First-principles data

* SiH2(NMe2)2 adsorbed on Ir(111), with a quarter layer of O in fcc hollows (2×2), adsorbed without dissociation, 0.98/nm²: r2SCAN+rVV10 (remark: at best metastable, as a reacted form is lower in r2SCAN+rVV10) shortest interfacial H-Ir bond, adsorbate H to substrate Ir 1.67 Å, largest change in silicon-hydrogen bond length on adsorption 0.168 Å, largest change in silicon-nitrogen bond length on adsorption -0.030 Å, largest change in carbon-nitrogen bond length on adsorption 0.012 Å